| formula | functional | remark | calculated energy gap of the insulator [eV] |
|---|---|---|---|
| amorphous CaO on Si | dielectric-dependent PBE0 | a learned potential made the glass; this method failed its lab check | 4.768 |
| amorphous Ca$_{0.6}$Ga$_{0.4}$O$_{1.2}$/ML MoS$_{2}$ stack | dielectric-dependent PBE0 | a learned potential made the glass; this method failed its lab check | 5.420 |
| amorphous Al1O1.09N0.27 on Si | dielectric-dependent PBE0 | a learned potential made the glass; this method failed its lab check | 5.922 |
| amorphous Al$_{0.9}$Zr$_{0.1}$O$_{1.33}$N$_{0.15}$/SiGe stack | dielectric-dependent PBE0 | a learned potential made the glass; this method failed its lab check | 6.533 |
| amorphous Hf$_{0.7}$Al$_{0.3}$O$_{1.85}$/GaN stack | dielectric-dependent PBE0 | a learned potential made the glass | 6.378 |
| amorphous CaHfO3 on Si | dielectric-dependent PBE0 | a learned potential made the glass; this method failed its lab check | 5.943 |
| amorphous Ti$_{0.6}$Ta$_{0.4}$O$_{2.2}$/GaN stack | dielectric-dependent PBE0 | a learned potential made the glass | 4.979 |
| amorphous Si$_{0.6}$Sr$_{0.4}$O$_{0.97}$N$_{0.42}$/InGaSb$_{2}$ stack | dielectric-dependent PBE0 | a learned potential made the glass; this method failed its lab check | 5.826 |
| amorphous Al0.7Ga0.3O1.5 on monolayer WSe2 | dielectric-dependent PBE0 | a learned potential made the glass; this method failed its lab check | 6.208 |
| amorphous La$_{2}$Si$_{2}$O$_{7}$/SiGe stack | dielectric-dependent PBE0 | a learned potential made the glass; this method failed its lab check | 6.754 |
| amorphous Ta$_{0.9}$Sc$_{0.1}$O$_{2.4}$/ML WS$_{2}$ stack | dielectric-dependent PBE0 | a learned potential made the glass; this method failed its lab check | 5.574 |
| amorphous B2O3 on InGaAs2 | dielectric-dependent PBE0 | a learned potential made the glass; this method failed its lab check | 10.383 |
| amorphous Ga$_{0.6}$Ta$_{0.4}$O$_{1.63}$N$_{0.18}$/4H-SiC stack | dielectric-dependent PBE0 | a learned potential made the glass | 5.250 |
| amorphous Zr$_{0.2}$Si$_{0.8}$O$_{2}$/GaN stack | dielectric-dependent PBE0 | a learned potential made the glass | 8.981 |
| amorphous Ba$_{0.6}$Al$_{0.4}$O$_{0.73}$N$_{0.31}$/GaN stack | dielectric-dependent PBE0 | a learned potential made the glass | 2.968 |
| amorphous La$_{0.8}$Al$_{0.2}$O$_{1.5}$/Ge stack | dielectric-dependent PBE0 | a learned potential made the glass; this method failed its lab check | 5.487 |
| amorphous Ge$_{0.6}$Ga$_{0.4}$O$_{1.8}$/4H-SiC stack | dielectric-dependent PBE0 | a learned potential made the glass | 5.890 |
| amorphous AlN$_{0.6}$O$_{0.6}$/4H-SiC stack | dielectric-dependent PBE0 | a learned potential made the glass | 4.696 |
| amorphous AlNbO$_{4}$/4H-SiC stack | dielectric-dependent PBE0 | a learned potential made the glass | 5.867 |
| amorphous Mg0.6Al0.4O0.73N0.31 on GaN | dielectric-dependent PBE0 | a learned potential made the glass | 4.431 |
| amorphous Sc$_{0.9}$Al$_{0.1}$O$_{1.5}$/ML WSe$_{2}$ stack | dielectric-dependent PBE0 | a learned potential made the glass; this method failed its lab check | 5.960 |
| amorphous HfN$_{0.19}$O$_{1.71}$/GaN stack | dielectric-dependent PBE0 | a learned potential made the glass | 5.296 |
| amorphous Zr$_{0.6}$Ta$_{0.4}$O$_{2.2}$/4H-SiC stack | dielectric-dependent PBE0 | a learned potential made the glass | 5.487 |
| amorphous Ti0.9Ta0.1O2.05 on 3C-SiC | dielectric-dependent PBE0 | a learned potential made the glass; this method failed its lab check | 4.653 |